ScIrCoGe [F$\bar{4}$3m], at 20 GPa
functional: DFT-r2SCAN
DOS within ~0.2 eV of E$_F$: 0.263 states/eV per atom
mean carrier speed at the Fermi energy: 5.341 10⁵ m/s
near-E$_F$ spin polarization: 90.76 %
largest single-site spin moment (m$_{max}$): 1.174 μ_B

Pt$_6$ZnSb [P4/mmm], +1.2% biaxial strain in the (001) plane
functional: PET-OMat-S (machine-learned potential)
cell volume per atom: 16.1 Å^3/atom

La$_2$Pd$_4$Pt$_2$Al [C2/m]
functional: WC
DOS within ~0.2 eV of E$_F$: 0.360 states/eV per atom

La$_2$Au$_6$Al [P$\bar{3}$m1], +0.8% uniaxial strain along [0001]
functional: MACE-MPA-0 (machine-learned potential)
cell volume per atom: 22.2 Å^3/atom

brownmillerite Sr$_2$Fe$_2$O$_5$ [Pbcm], +1.6% uniaxial strain along [010]
functional: DFT-HSE06
largest single-site spin moment (m$_{max}$): 4.161 μ_B
measured: unstrained Sr2Fe2O5 (Pnma): ordered moment 4.5 μB (for Fe, 77 K)

Nb2NiPt [P2/m], -0.75% biaxial strain in the (001) plane
functional: DFT-PBEsol
DOS within ~0.2 eV of E$_F$: 0.948 states/eV per atom
energy difference ΔE with respect to the unstrained lattice: 2.468 meV/atom
average in-plane normal stress (+ tensile, − compressive): -3.221 GPa

Ni2AgCu5 [C2/m]
functional: DFT-PBEsol
near-E$_F$ spin polarization: -5.52 %
largest single-site spin moment (m$_{max}$): 0.099 μ_B

Sc$_3$In$_2$Ga$_2$N$_7$ [R3m]
functional: DFT-r2SCAN
reciprocal of the direction-averaged inverse hole effective mass: 0.567 m_e